face-centered cubic Au, (311)-oriented surface, 13.8 Å thin film / revPBE / density of electronic states g(E) within roughly 0.2 eV on either side of the Fermi level: 0.241 states/eV per atom
ScNbS4 [P2/m], sheet, 2 layers / DFT (PBEsol) / density of electronic states g(E) within roughly 0.2 eV on either side of the Fermi level: 0.116 states/eV per atom